Task: estimate the HSE06 on r2SCAN+rVV10 geometries result for Mg:HfO2 in the antipolar Pbca phase, 6.25 cation% Mg, with compensating V_O on 3.12% of O sites (epitaxially strained to the (001) plane of the polar phase at -2% biaxial strain, in its own lowest-energy orientation, single Hf30Mg2O62 SQS) (remark: not checked against measurements).
Answer: relative energy with respect to the ferroelectric Pca2_1 film -46.0 meV per formula unit

Q: What does HSE06 give for interstitial hydrogen in amorphous tin zinc oxide (Sn:Zn = 1:1) (mean over 5 sites with 1 Sn and 1 Zn nearby) (remark: a learned potential made the glass; not checked against measurements; in r2SCAN it would probably ionise first at some sites)?
A: The lowest single-jump barrier, M–H → M′–H, charge -1 is 0.89 eV.

Task: estimate the r2SCAN result for amorphous Cu50Zr50 with one added Pd atom (inserted into the largest voids, then relaxed, average over sites) (remark: a learned potential made the glass).
Answer: net Bader charge on Pd at the saddle point of the lowest-barrier jump -1.52 e, volume of the Bader basin of Pd at the easiest hop's saddle 22.9 Å3, magnetic moment of Pd at the saddle point of the lowest-barrier hop 0 Bohr magnetons and nearest-neighbour distance of Pd at the saddle point of the lowest-barrier hop 2.49 angstrom

Q: What does HSE06 on r2SCAN geometries give for one excess Mn atom in hydrogenated a-SiN at 20 at.% H (q = 0, ensemble mean over amorphous models, lowest-energy site in each) (remark: not checked against measurements; the glass is a bond-switching model; the guest binds to a flaw of the glass in some cells)?
A: The solution energy relative to a free Mn atom is -2.23 eV.